Calculated properties

Compound & Symmetry & Case & Functional & Remark & Result & experiment \\
\hline
Mg$_{2}$AgGaTe$_{3}$Se & Cc, no. 9 & - & GGA-PBEsol & - & average electron effective mass 0.10 mₑ & - \\
BaSrPbRuO6 & F-43m & - & r²SCAN & not the ground state & net spin moment 0.32 μB/atom & - \\
gamma′-trinickel aluminide & Pm$\bar{3}$m, no. 221 & - & GGA-PBEsol & - & D$_{calc}$ 7.737 g/cc; avg. NN distance r$_{NN}$ 2.488 Å; lattice parameter along the a axis 3.519 Å; mean Ni-site bond distance (CN = 12) 2.488 Å & density 7.5 g/cm³, a = 3.56 Å \\
Mn$_{2}$CrGeS$_{6}$ & R3, no. 146 & uniaxial [0001] strain of +4.5%, laterally clamped & HSE & - & calculated band gap 0.00 eV & - \\
Nb$_{2}$Fe$_{3}$Mo & R$\bar{3}$m, no. 166 & - & GGA-PBEsol & without LO-TO splitting & ω$_{max}$(Γ) 317 cm⁻¹ & - \\
Sr$_{4}$CaZn & P4/mmm, no. 123 & (001)-plane biaxial strain: -1.2% & GGA-PBEsol & - & cell volume per atom 41.1 Å^3/atom & - \\
MnFe$_{8}$Pt$_{3}$Pd$_{4}$ & P4mm, no. 99 & keeping the MnFe$_{8}$Co$_{3}$Pd$_{4}$ lattice & MACE-MPA-0 (machine-learned potential) & - & incompressibility 228 GPa & - \\
V$_{3}$Mn$_{4}$Si & R$\bar{3}$m, no. 166 & - & MACE-MPA-0 (machine-learned potential) & - & cell volume per atom 11.7 Å^3/atom & - \\